Crystal, Case, Functional, Remark, Absolute vacuum-level difference between the two surfaces [eV]
a free-standing (100) film of 8 cation layers cut from tetragonal (P42/nmc) HfO2, "indexed on a 3.6 × 3.6 × 5.2 Å cell, with 1 H2O taken up on each face per 37 Å² cell", LDA on r2SCAN+rVV10 geometries, not checked against measurements; it may have no barrier to the lower form; sensitive to the arrangement of H; only metastable, 1.02
freestanding (011)-oriented monoclinic ZrO₂ (P21/c) thin film with a thickness of 8 cation layers, after adsorption of 1 HCl per 38 Å² on each of the two surfaces, LDA on r2SCAN+rVV10 geometries, not checked against measurements; sensitive to the arrangement of H, 0.00